Calculated properties

When CH3OH adsorbed on Ir(211) precovered with 1.6 (MeCp) per nm² (1.82 nm² cell) is calculated with rev-vdW-DF2, the shortest O–Ir bond length between adsorbate and surface is 2.27 Å, the C–H bond distance in the adsorbate is 1.10 Å, the C–O bond distance in the adsorbate is 1.45 Å and the O–H bond distance in the adsorbate is 0.99 Å. When the band of the Si-O stretch of OH bonded to Si (the higher in wavenumber of 2 such; 2 modes per cell) at the reacting site after the step O-H* + SiMe3(NMe2) → O-SiMe2(NMe2)* + CH4 on a-SiO₂ (4.1 OH/nm²) (A_cell = 1.5 nm²) is calculated with r²SCAN+rVV10 (remark: one small patch, and a learned potential made the glass; noisy force constants; the product may have lower forms), the Cartesian harmonic force constant k coupling the two atoms along their bond is 29.5 eV/Å² and the fraction of the band's vibrational character from the assigned motion is 78 %. When gaseous Zr(NMe2)3(O2CH) (name: tris(dimethylamido)(formato)zirconium) is calculated with ωB97X-D3(BJ), the Hirshfeld atomic charge of Zr is 0.67 e, the minimum q_Hirshfeld among the NMe₂ ligands is -0.15 e, the most positive Hirshfeld fragment charge of a dimethylamido (NMe2) ligand is -0.10 e and the net Hirshfeld charge on the coordinated HCOO is -0.28 e. We ran rev-vdW-DF2 on the reaction NiCp(NO)* → Ni(cyclo[CCHCHCHCH])(NO)* + H* on Ni-terminated δ-Ni2Si(100) (axes b < a < c) precovered with 22.9 Ni per nm² (lateral cell area: 1.05 nm²) (remark: this method missed its lab check on clean surfaces' barriers; the program warned about an electronic state) and found that its intrinsic activation energy of the surface step, from the adsorbed reactant is 0.85 eV, its transition-state energy relative to the gas-phase reactant is -2.93 eV and its difference in gas-referenced transition-state energy between the covered and clean surfaces (covered − clean) is -1.07 eV. We ran LAK on O_i in a TiN(001)/a-Al₂O₃/TiN(001) stack with 5.2 extra O atoms/nm² (interface 1, 3.6 Å from the electrode's outermost plane, within the amorphous Al₂O₃, 8.6×10¹³ per cm²) (remark: one site in one model; includes another atom's leaving its site; includes a wider rearrangement of the stack; only one void was searched; not checked against measurements) and found that its E_form (EF = electrode Fermi level, μ referenced to molecular O₂) is -2.30 eV. We ran ωB97X-D3(BJ) on the gas-phase protolysis Ru(CH3)Cp(CO)2 + HBr → RuCpBr(CO)2 + CH4 and found that its reacting Ru-C bond length in reactant 1 is 2.12 Å, its MBO(Ru–C) for the reacting bond in the first reactant is 0.94, its Hirshfeld charge of Ru in the first reactant is 0.33 e, its reacting H-Br bond distance in reactant 2 is 1.42 Å and its H–Br Mayer bond order in the second reactant (reacting bond) is 0.99. We ran r²SCAN-D4//ωB97X-D3(BJ) on the gas-phase reaction RhCl₂I + HI → RhClI₂ + HCl (remark: the same calculation in ωB97M-V missed its lab check on transition metals' reaction enthalpies; a ground state's spin is unsure) and found that its molar reaction enthalpy ΔrH at T = 298 K is -18.6 kJ/mol. When a free-standing 1.6 nm diameter [100] nanowire of TiN (Fm-3m) (90 atoms per repeat, as Ti45N45, 300 K, current along the wire) is calculated with PBEsol on rescaled r²SCAN geometries (remark: not checked against measurements), the conductance in the ballistic limit is 26.8 G₀, the ballistic conductance per unit cross-sectional area is 1.04 ×10¹⁵ S/m², the Sharvin conductance per unit area relative to the bulk value is 0.920 and the CRTA conductivity divided by the bulk value at identical τ is 0.654. When the recoil ejection of Ru from the surface of bare RuAl(110) (kick along the outward normal to the Ru atom, which has 4 Ru-Ru and 6 Ru-Al bonds to the surface and is outermost, 1.00 nm² cell at 0 K, one trajectory after a recoil of 7.863 eV) is calculated with r²SCAN molecular dynamics, the ΔPE at 14.7 fs is 0.79 eV, the ΔPE at 27.36 fs is 1.86 eV, the ΔPE at 44.26 fs is 3.23 eV, the ΔPE at 63.91 fs is 4.49 eV, the ΔPE at 83 fs is 5.53 eV and the ΔPE at 114.17 fs is 6.52 eV. When B/1H-WSe₂ (one B atom, pristine free-standing monolayer) is calculated with RPBE-D3(0) on r²SCAN+rVV10 geometries (remark: r2SCAN+rVV10 missed the one such barrier measured; bonds of the sheet break open; a lower site may be missing; the top is no saddle, but the path's highest minimum; a trap on the path costs more to leave; only between two bound sites, not for getting free; partly strain, at r2SCAN+rVV10's lattice constant), the barrier height for translocation through the sheet starting from where it lands is 0.00 eV. When nitrogen at the oxygen position adjacent to lanthanum at the hafnium position (NO–LaHf) in polar orthorhombic HfO₂ (Pca2₁, no. 29) (C1-symmetric defect at the 3-fold O site, q = +1) is calculated with RPBE at r²SCAN's lattice, the N-O bond distance at the defect site is 1.402 Å. We ran DFT-r2SCAN on InGaZnO₄ (R3m) doped with boron to 7.7×10²⁰ atoms/cm³ (6.25% of the zinc sites) (Ga–Zn layer-segregated crystal, periodically repeated neutral dopant, fixed undoped r2SCAN cell, mirror-only (m) site) (remark: not checked against measurements; another form is close in energy, and other methods may prefer it) and found that its c-axis lattice strain upon cell relaxation is -0.496 %, its stress-free strain perpendicular to c is -0.105 %, its linear lattice strain per unit dopant concentration is -3.07 Å³ and its calculated lattice-strain contribution to the doping-induced band gap change is 0.034 eV. When the band of the C-C stretch of CH bonded to two C and Mo (mixed with the bend of CH bonded to two C and Mo; the highest in wavenumber of 3 such; one mode per cell) at the reacting site after the step C5H5* → C5H4* + H* (earlier: Cp is adsorbed alone) on Mo(110) with no preadsorbed species (A_cell = 1.1 nm²) is calculated with rev-vdW-DF2 (remark: the product may have lower forms), the bond length averaged over the stretching bonds is 1.442 Å. We ran RPBE//r²SCAN+rVV10 on W(110), with half a layer of O in threefold hollows (2×1), after adsorbing 21.2 F per nm² (1.13 nm² cell) (remark: a rebuilt layer, which a real surface needn't reach; r2SCAN+rVV10 missed its lab check on level shifts) and found that its work function Φ is 6.19 eV and its work function change relative to the unmodified surface is 1.35 eV. When initially bare 4H-SiC(11-20), after adsorbing 3.7 HF per nm² (1.07 nm² cell) is calculated with r²SCAN+rVV10 (remark: from a provisional projection), the initial-state average ICOHP of the back bonds to Si left unbroken, for surface C that gains 1 added H neighbours is -8.53 eV and the mean ICOHP per intact C–Si back bond in the modified surface, surface C carrying 1 added H is -7.33 eV. When the etch step (*Ge)(*GeH)2GeI + I(g) → (*GeH)2GeI2 + *Ge• (I• breaking the Ge-Ge back bond) on Ge(110), with one H on each top Ge atom (1.36 nm² cell) is calculated with r²SCAN+rVV10 (remark: not checked against measurements; without the halogen atom's spin-orbit coupling), the adsorption energy E_ads prior to reaction, with negative values for exothermic adsorption is -0.60 eV and the energy change from the separated reactants to the product is -0.60 eV. When barium-doped ZrO₂ in the polar Pca2_1 phase, Ba on 6.25% of cation sites with compensating V_O on 3.12% of O sites (Zr₃₀Ba₂O₆₂ SQS supercell, one configuration, matched to the polar phase's (111) plane at -2% biaxial strain, own lowest-energy orientation) is calculated with r²SCAN+rVV10 (remark: not checked against measurements), the pseudocubic short-axis length is 5.016 Å, the length of the middle pseudocubic axis is 5.106 Å and the length of the longest pseudocubic cell edge is 5.277 Å. When the reaction ZrCp2Cl2* + H* → ZrCp2Cl* + HCl* on Si-terminated ZrSi2(021) (axes c < a < b) is calculated with RPBE//rev-vdW-DF2 (remark: this method puts whole depositions too far uphill), the reaction energy with each species adsorbed separately is 1.33 eV. We ran RPBE//rev-vdW-DF2 on the CF₃C(O)CC(CF₃)O adsorbate on Rh(100) (remark: the same calculation in rev-vdW-DF2 missed its lab check) and found that its formation energy with H₂O(g), CH₄(g), HF(g) and H₂(g) as reference species is 11.52 eV. When the etch step (*N)2SiF2 + COF2(g) → (*N)SiF3 + *N(COF) (COF2 breaking the Si-N back bond; once the site has reacted with 1 HF; the site also has a dative bond to *NH2) on (0001) surface of β-Si₃N₄ terminated by F (6.0 nm⁻²) and NH (6.0 nm⁻²) (1.50 nm² slab model) is calculated with RPBE//r²SCAN+rVV10 (remark: r2SCAN+rVV10 missed its lab check on barriers), the activation barrier relative to the adsorbed reactants is 2.01 eV, the E(TS) − E(separated reactants) is 2.16 eV, the backward barrier is 0.78 eV and the overall forward barrier (maximum energy rise between any two states in reaction order) is 2.16 eV. We ran TASK on r²SCAN geometries on P-4m2 Si₃Ge with 1.9×10²⁰ Bi atoms/cm³ occupying 1.56% of the Ge positions (non-SOC calculation, ordered alloy host at its undoped r2SCAN lattice constants, periodic neutral impurity array) (remark: not checked against measurements) and found that its Γ→Z conduction valley energy at fraction 0.33 relative to the conduction band edge (undoped host) is 0.254 eV and its doping-induced change in the energy of the electron valley at 0.33 along the Γ→Z line above the conduction band edge is 0.029 eV. We ran RPBE ΔSCF on r²SCAN+rVV10 geometries on a surface Co atom (bonded to H and 9 Co; level with the adsorbate-free surface's top heavy atom; one of 2 alike) beside the adsorbed product of the step GeH4 → GeH3* + H* on bare Co(0001) (coverage 1.19 per nm²) (remark: its lab check passed, but had no case like this; the product may have lower forms; about the mean of a spin-split line) and found that its binding energy offset of the cobalt 2p3/2 photoemission peak from the substrate's own peak is -0.11 eV. We ran harmonic transition-state theory on r²SCAN+rVV10//rev-vdW-DF2 on the elementary step HCOOH* → COOH* + H* on the Ru(10-15) surface precovered by 2.4 Me-amd nm⁻² (1.69 nm² cell, Me-amd: N,N'-dimethylacetamidinate) (remark: the same calculation in rev-vdW-DF2 missed its lab check on clean surfaces' barriers; any barrier to entering the layer is left out; no saddle, as the path falls straight to the products) and found that its log10 of the reactive sticking probability at 300 °C, assuming no blocking by the layer is 0.0. We ran DFT-r2SCAN on Mg substituting on the Si site at the (211) twin interface in C11b-type WSi₂ (Si substitutional site, 3.4 Å off the boundary plane, 1 solute/0.85 nm²) (remark: not checked against measurements) and found that its energy of the segregated solute minus that of the solute on a substitutional site in bulk WSi₂ is 0.38 eV. We ran harmonic transition-state theory on optB88-vdW//rev-vdW-DF2 on the SiH₃CH₃* → SiH₂CH₃* + H* step on Si-terminated NbSi₂(10-12) at a N(CH₃)₂ precoverage of 3.9 nm⁻² (lateral cell area: 1.53 nm²) (remark: the same calculation in rev-vdW-DF2 missed its lab check on clean surfaces' barriers; an adsorbed state may be short-lived; the layer rearranges into a higher form than its reference, and a lower one may exist) and found that its log10 of the forward rate constant in s⁻¹ at 200 °C is 6.7, its log10 of the forward rate constant in s⁻¹ at 300 °C is 7.4 and its log10 of the forward rate constant in s⁻¹ at 400 °C is 7.9. We ran PBEsol on HSE06 geometries on magnesium at the zinc position adjacent to silver at the zinc position (MgZn–AgZn) in ZnO (charge 0, spin 1/2, about C1 symmetry, nucleus: Ag with 4 O at 2.08 to 2.29 Å, part of the defect and with the most spin) and found that its integrated spin magnetization in the atom's Voronoi volume is 0.329 electrons. When gaseous XeF4 (name: xenon tetrafluoride) is calculated with G0W0@ωB97X-D3(BJ)//ωB97X-D3(BJ) (remark: not checked against measurements), the binding energy of occupied level 8, counted from the highest, with levels of like energy grouped is 19.6 eV, the binding energy of occupied level 9, counted from the highest, with levels of like energy grouped is 27.8 eV, the binding energy of occupied level 10, counted from the highest, with levels of like energy grouped is 36.9 eV and the binding energy of occupied level 11, counted from the highest, with levels of like energy grouped is 38.1 eV. We ran harmonic transition-state theory on r²SCAN+rVV10//rev-vdW-DF2 on the reaction Al(iPr-amd)(CH3)2* → Al(iPr-amd)(CH3)* + CH3* on Al/Ni-terminated NiAl(110) (iPr-amd: N,N'-diisopropylacetamidinate) (remark: the same calculation in rev-vdW-DF2 missed its lab check on barriers) and found that its log10 of the reactive uptake coefficient per gas-surface collision at T = 300 °C is -0.7. We ran PW6B95-D3(BJ)//ωB97X-D3(BJ) on the gas-phase reaction Al(C₂H₅)₂I + HI → Al(C₂H₅)I₂ + C₂H₆ and found that its molar reaction enthalpy ΔrH at T = 298 K is -157.1 kJ/mol. When an O atom (neighbours Ga at 1.91 Å (which has 5 O), In at 2.09 Å (6 O), Zn at 2.09 Å (5 O), In at 2.29 Å (6 O)) in InGaZnO₄ (amorphous, quench rate = 3 K/ps) (sample 5, generated by quenching, no defect introduced, smeared by 1 eV, energy axis anchored to the peak position measured for ZnO) is calculated with r²SCAN with a full core hole (remark: such values missed their lab check; a learned potential made the glass), the X-ray absorption onset E_onset at the O K edge (0.25 Mb criterion) is 532.20 eV, the center of gravity of the O K-edge absorption from 528 to 548 eV is 538.50 eV, the position of the 1st of 3 absorption peaks at the O K edge is 534.8 eV, the O K-edge photoabsorption peak location (no. 2 of 3) is 537.5 eV and the oxygen K-edge NEXAFS peak position (3rd peak out of 3) is 540.0 eV. When the reaction SiH2Cl2(g) → SiHCl2* + H* (dissociative adsorption; SiHCl2 goes to the B atom and H to the Ge atom) at the two atoms of one dimer (bare Ge and bare B) on adsorbate-free Ge(001)-(2×1) (lateral cell area of 2.56 nm²) is calculated with r²SCAN+rVV10 (remark: this method missed its lab check on barriers; a higher saddle may lie on the way; one fragment hasn't reached its own site; other bonds change too; the saddle covers only a later part of the step; the saddle covers only part of the step), the reverse activation barrier Ea(rev) is 1.00 eV. When the aqueous cleavage of the Sn-O bond of Sn(CH3)(OH)2-OSn(OH)2CH3 (a cluster model of a tin-oxo resist) by HF with H3O⁺ (3 further explicit waters, etchant at 1 mol/L, its parts already together, a path on which the metal first binds the new group) is calculated with ωB97M-V/SMD//B3LYP-D4 (remark: this method missed its lab check; the metal has fewer neighbors than in many solids, so may react far more easily than its film; the metal may hold too few waters; ωB97M-V's barriers on metals are below measured ones; forms with a further bridge, which can be much lower, were left out), the largest free energy barrier at 25 °C measured from the reactants or any preceding minimum is 33.9 kJ/mol and the log10 of the pseudo-first-order Eyring rate constant per bond in s⁻¹ at 25 °C and 1 mol/L preassociated etchant is 6.9.